DFT-PBEsol run on Al3 La1 Mn1 (Pm-3m) finished: V/N = 19.2 Å^3/atom
DFT-r2SCAN run on WMo2Se2Te4 (P3m1), P substituting for Te (site 2 of 4), 1 in 28 finished: calculated max. energy gap near E_F = 0.267 eV, calculated ε(lowest unoccupied) − ε(highest occupied) = 0.241 eV
DFT-r2SCAN run on As1 B2 Nb4 Sn1 (P-6m2) finished: V/N = 15.7 Å^3/atom
revTPSS run on theta-aluminium oxide(001), thickness t = 10.9 Å (remark: doubtful: it includes the strain energy of another functional's geometry) finished: surface energy = 1.69 J/m^2 [experiment: Al2O3 (phase not stated): mean surface energy 0.905 J/m² (face)]